Computed values

Ge3N4 (P31c) by r2SCAN => bulk modulus 186 GPa [observed: bulk modulus = 178 GPa (α)]
BaBe(PO4)F (Cc) by r2SCAN => bulk modulus 79 GPa
WNiMg2O6 (R3) by r²SCAN+U+rVV10 => bulk modulus 174 GPa
ScYS2 (R-3m) by r2SCAN => bulk modulus 102 GPa